DFT results

Calculations on BeZn₃Te₄ (P4̄3m, #215) with WC yield a calculated minimum direct energy gap of 1.641 eV.
With HSE06+D3, we obtain for scandium iodide (ScI₃) (R3̄, #148) (ε_biax = -3% in the (0001) plane) a calculated minimum direct energy gap of 3.237 eV, a strain energy per atom of 9.316 meV/atom and a ⟨σ∥⟩ (tension positive) of -1.294 GPa.
With hybrid DFT (HSE06), we obtain for Mg₂CdO₃ (I4/mmm, #139) (same cell size and shape as Mg₂ZnO₃) a calculated minimum direct energy gap of 5.234 eV.
With DFT (r2SCAN), we obtain for GaB₃P₃Sb (Cm, #8) a calculated minimum direct energy gap of 0.657 eV.
Calculations on BeMgCd₂Te₄ (P4̄2m, #111) with hybrid DFT (HSE06) yield a calculated minimum direct energy gap of 2.337 eV.
With PBE0@PBE, we obtain for alpha-beryllium sulfate (pressurized to 3 GPa) a calculated minimum direct energy gap of 10.47 eV.
Calculations on Zr₃S₅Se (R3, #146) with r2SCAN+rVV10 yield a calculated minimum direct energy gap of 1.565 eV.
Calculations on Cd₅Hg₂S₆Se (Imm2, #44) (uniaxial strain ∥ [100]: +2%, transverse dimensions constant) with hybrid DFT (HSE06) yield a calculated minimum direct energy gap of 1.196 eV, a strain energy per atom of 2.845 meV/atom and a σ (uniaxial, tension positive) of 1.732 GPa.